Within PBEsol, Na₅Cd₂As₃ (sodium cadmium arsenide) in I4/mmm, tetragonal is found to have a computed VBM–CBM gap of 0.00 eV. GeSi7 in R3m (-1% biaxial strain in the (0001) plane) was studied in Tersoff (force field), where its mean atomic volume equals 20.0 Å3/atom. Experimentally, ZnSe (F-43m) has a band gap of 2.67 eV (300 K, direct). ZnSe (zinc selenide) was studied in GW (G0W0 from PBE), where its computed direct band gap equals 2.625 eV. Within LDA, NaZn₂Ge₂ (sodium zinc germanide) in I4/mmm, tetragonal is found to have a mean atomic volume of 17.9 Å3/atom.